chromium sulfide (Cr5S8) (C2/m, monoclinic), Se incorporated on the S sublattice (site 2 of 3), 1 in 16 by HSE06 (remark: not the ground state) -> substitution energy 0.24 eV